According to HSE06 hybrid DFT, the LaPd4Ge2(001) surface (No. 136) (t_film = 9.8 Å) (remark: doubtful: it includes the strain energy of another functional's geometry) has a γ_surf of 1.41 J m⁻².
At the r2SCAN meta-GGA level, Tl-site Cd in KTl2TaSe4 (No. 121) (doped with 12.5% cadmium) (remark: doubtful) shows a total spin moment m_s of the cell of 0.998 μ_B and a largest atomic spin magnetic moment of 0.206 μ_B.
According to DFT (PBEsol), the HfRuFeGa(110) surface (No. 216) (t_film = 8.6 Å) has a DOS near E_F (about ±0.2 eV) of 0.964 states/eV per atom, a degree of spin polarisation around E_F of -37.61 % and a largest atomic spin magnetic moment of 2.139 μ_B.
According to HSE06 hybrid DFT, Ca2AgGaN (No. 11) has a calculated band gap E_g of 0.00 eV.